r2SCAN meta-GGA gives Cd3S2Se [Cmc21] an a-axis length of 12.67 Å, a b-axis length of 7.310 Å, a cell length c of 6.867 Å, a mass density of 5.017 g/cm³ and a nearest-neighbor distance averaged over all atoms of 2.564 Å.